We ran LDA on orthorhombic Nb2AsP(100) surface (Imm2, no. 44) (film 10.0 angstroms in thickness) and found that its electronic DOS in a window of about ±0.2 eV centered on the Fermi energy is 0.596 states/eV per atom.

When bcc iron(001) surface (Im-3m, no. 229) (film 15.6 angstroms in thickness) is calculated with PBE, the electronic DOS in a window of about ±0.2 eV centered on the Fermi energy is 1.073 states/eV per atom, the DOS spin polarization near EF is -1.27 % and the maximum spin magnetic moment on a single atom is 2.979 μ_B.

When the (11-20) surface of PdTeSe (P3m1) (9.8 Å film) is calculated with BLYP, the electronic DOS in a window of about ±0.2 eV centered on the Fermi energy is 0.285 states/eV per atom.

We ran r2SCAN on PbGe (F-43m) and found that its electronic DOS in a window of about ±0.2 eV centered on the Fermi energy is 0.163 states/eV per atom and its average vF is 7.765 10⁵ m/s.

When tetragonal TaNbRu2 (P4/mmm, no. 123) is calculated with optB86b-vdW, the electronic DOS in a window of about ±0.2 eV centered on the Fermi energy is 0.870 states/eV per atom and the average vF is 3.978 10⁵ m/s.

We ran PBE on orthorhombic Fe5Ni(010) surface (Cmmm, no. 65) (film 3.9 angstroms in thickness) and found that its electronic DOS in a window of about ±0.2 eV centered on the Fermi energy is 1.099 states/eV per atom, its DOS spin polarization near EF is -60.75 % and its maximum spin magnetic moment on a single atom is 2.812 μ_B.

We ran r2SCAN on a (110) film of In (about 15 Å thick) and found that its electronic DOS in a window of about ±0.2 eV centered on the Fermi energy is 0.388 states/eV per atom.

We ran PBEsol on orthorhombic Ni2GeSi(110) surface (Pmm2, no. 25) (film 9.1 angstroms in thickness) and found that its electronic DOS in a window of about ±0.2 eV centered on the Fermi energy is 0.285 states/eV per atom.